At the DFT (PBE) level, B2CNi2Y (No. 139) shows a formation enthalpy of -0.5 eV/atom.
According to HSE06 hybrid DFT, Cu2Se4SiSr (No. 40) has a formation enthalpy of -0.8 eV/atom.